DFT results

[DFT (PBEsol)] HoSe (holmium monoselenide) [I4/mmm], +3% [100] uniaxial strain, lateral dimensions fixed (remark: doubtful: the result may have an error that comes from the set-up or the analysis): smallest first-neighbour distance of holmium = 2.865 Å